First-principles data

Compound & Space group & System & Functional & Lattice parameter a [Å] & Lattice parameter b [Å] & c [Å] & avg. dopant–NN distance (4 neighbors) [Å] & ΔV/V (per-atom volumes) [%] \\
\hline
MgCd4S5 & Cm & Cl substituting for S (site 2 of 5), 1 in 15 & DFT (r2SCAN) & 7.212 & 4.165 & 17.12 & 2.756 & 2.390 \\